Simulation summary

## (10$\bar{1}$0)-oriented V$_{2}$ZnN surface (space group P6$_{3}$/mmc, no. 194), 9.9 Å slab
PET-MAD-S 1.6 (machine-learned potential) results
surface energy σ: 2.58 J/m2

## (110)-oriented Fe$_{3}$Co$_{2}$ surface (space group P4/mmm, no. 123), 4.0 Å slab
r²SCAN results
surface energy σ: 2.66 J/m2

## (110)-oriented TaMo$_{10}$ surface (space group C2/m, no. 12), 12.4 Å slab
r²SCAN+SOC results
remark: doubtful: it includes the strain energy of another functional's geometry
surface energy σ: 3.32 J/m2

## (110)-oriented Co$_{2}$AgAl$_{3}$ surface (space group P4/mmm, no. 123), 8.0 Å slab
HSE results
remark: doubtful: it includes the strain energy of another functional's geometry
surface energy σ: 1.89 J/m2

## (010)-oriented ordered Mg$_{0.5}$Zn$_{0.5}$Se surface (space group Pmc2$_{1}$, no. 26), 14.2 Å slab
r²SCAN+D3(BJ)+SOC results
remark: doubtful: it includes the strain energy of another functional's geometry
surface energy σ: 0.61 J/m2

## La3Pt2CuIn3 (space group P-62m), (10-10) surface, 13.3 Å film
SevenNet-l3i5 (machine-learned potential) results
surface energy σ: 0.75 J/m2

## (110)-oriented CrPt$_{5}$ surface (space group P4/mmm, no. 123), 3.8 Å slab
HSE results
remark: doubtful: it includes the strain energy of another functional's geometry
surface energy σ: 2.27 J/m2

## VW4Si10 (space group Fmmm), (010) surface, 7.8 Å film
r²SCAN results
surface energy σ: 2.56 J/m2

## Au8InSn2 (space group C2/m), (001) surface, 6.4 Å film
r²SCAN results
remark: doubtful: it includes the strain energy of another functional's geometry
surface energy σ: 0.55 J/m2

## (001)-oriented Mg$_{5}$Rh$_{4}$Ga$_{2}$ surface (space group P$\bar{1}$, no. 2), 14.9 Å slab
GGA-PBEsol results
surface energy σ: 1.73 J/m2

## TiRu3Al2 (space group P4/mmm), (101) surface, 11.4 Å film
HSE results
remark: doubtful: it includes the strain energy of another functional's geometry
surface energy σ: 2.76 J/m2

## (001)-oriented Pt$_{8}$Te surface (space group I4/mmm, no. 139), 5.9 Å slab
HSE results
remark: doubtful: it includes the strain energy of another functional's geometry
surface energy σ: 1.61 J/m2

## (110)-oriented V$_{2}$CrMn surface (space group Fm$\bar{3}$m, no. 225), 4.0 Å slab
GGA-PBEsol results
surface energy σ: 3.31 J/m2

## (001)-oriented protactinium tetrachloride surface (space group I4$_{1}$/amd, no. 141), 11.2 Å slab
PET-OMat-S (machine-learned potential) results
surface energy σ: 0.06 J/m2

## (100)-oriented SrCu$_{2}$SiS$_{4}$ surface (space group I$\bar{4}$2m, no. 121), 12.3 Å slab
HSE results
surface energy σ: 0.35 J/m2

## (11$\bar{2}$0)-oriented Mn$_{3}$Fe$_{2}$Co$_{2}$ surface (space group R3m, no. 160), 3.6 Å slab
MACE-MPA-0 (machine-learned potential) results
surface energy σ: 2.40 J/m2

## (100)-oriented V$_{5}$Pd surface (space group C2/m, no. 12), 8.9 Å slab
r²SCAN results
surface energy σ: 3.12 J/m2

## (11$\bar{2}$0)-oriented SrNiH$_{6}$ surface (space group R$\bar{3}$m, no. 166), 4.7 Å slab
HSE results
surface energy σ: 0.48 J/m2

## (001)-oriented TiVGe surface (space group I4/mmm, no. 139), 13.8 Å slab
LDA results
remark: doubtful: it includes the strain energy of another functional's geometry
surface energy σ: 1.79 J/m2

## (11$\bar{2}$0)-oriented InGaTe surface (space group P3m1, no. 156), 4.2 Å slab
MACE-MPA-0 (machine-learned potential) results
remark: doubtful
surface energy σ: 0.24 J/m2

## Mg4Cu2Zn (space group R-3m), (0001) surface, 14.1 Å film
HSE results
remark: doubtful: it includes the strain energy of another functional's geometry
surface energy σ: 0.85 J/m2

## (100)-oriented disodium cyanamide surface (space group C2/m, no. 12), 14.2 Å slab
PET-MAD-S 1.6 (machine-learned potential) results
surface energy σ: 0.67 J/m2

## (001)-oriented scheelite-type barium molybdate surface (space group I4$_{1}$/a, no. 88), 9.5 Å slab
HISS results
remark: doubtful: it includes the strain energy of another functional's geometry
surface energy σ: 0.39 J/m2

## (010)-oriented HfCo$_{6}$Zn$_{5}$ surface (space group Cmmm, no. 65), 12.2 Å slab
BEEF-vdW results
remark: doubtful: it includes the strain energy of another functional's geometry
surface energy σ: 1.76 J/m2